Within LDA on r2SCAN+rVV10 geometries, a substrate-free HfO₂ film with a thickness of 2 cation layers, cut parallel to the (001) plane of the polar Pca21 crystal (polar axis c, with 2 H2O taken up on each face and 1 × (H⁺ taken off on the positive face and H⁺ added on the negative face) per 26 Å² cell) (remark: not checked against measurements; rough, as the bare film leaves this phase) is found to have a reaction energy ΔE_rxn for H₂O uptake (per cell, bare-film reference, negative if downhill) of -7.331 eV. a substrate-free ZrO₂ film with a thickness of 6 cation layers, cut parallel to the (011) plane of the polar Pca21 crystal (polar axis c, with 1 × (OH⁻ added on the positive face and H⁺ added on the negative face) per 38 Å² cell) was studied in r2SCAN+rVV10 (remark: not checked against measurements; rough, as the bare film leaves this phase), where its E_ads per charge pair put on the faces of the bare film by taking up H₂O (negative if favourable) equals -0.774 eV.